[r²SCAN] MnCoAl₅ (Cmcm, No. 63), neutral Mn monovacancy (V_Mn): net moment change per monovacancy (ΔM_vac) = 2.88 μ_B
[r²SCAN] M'-yttrium tantalate (P2/c, No. 13), neutral O monovacancy (V_O): net moment change per monovacancy (ΔM_vac) = 0.00 μ_B
[r²SCANh] La2Sn2O7 (Fd-3m), neutral O vacancy: net moment change per monovacancy (ΔM_vac) = 0.00 μ_B
[r²SCAN] indium monosulfide (InS) (Pnnm, No. 58), neutral In monovacancy (V_In): net moment change per monovacancy (ΔM_vac) = 1 μ_B
[r²SCAN] Ti₂CuN (Cmcm, No. 63), neutral N monovacancy (V_N): net moment change per monovacancy (ΔM_vac) = 0.00 μ_B
[r²SCAN+rVV10] wurtz-stannite Cu₂MnSiSe₄, neutral Se monovacancy (V_Se): net moment change per monovacancy (ΔM_vac) = 0.00 μ_B
[r²SCAN] SrNi3 (R-3m), neutral Ni vacancy: net moment change per monovacancy (ΔM_vac) = -0.02 μ_B
[r²SCAN] Ac₅Pd₂O₁₂ (C2/m, No. 12), neutral O monovacancy (V_O): net moment change per monovacancy (ΔM_vac) = -1.9 μ_B